Simulation summary

r²SCAN with semicore states predicts that an In atom (bonded to 6 O at 2.10 to 2.27 Å) in amorphous InGaZnO4 (defect-free, quenched sample 6) (remark: such values missed their lab check, which had only other elements; a learned potential made the glass) has a ¹¹⁵In NMR quadrupolar coupling parameter C_Q of -164 MHz.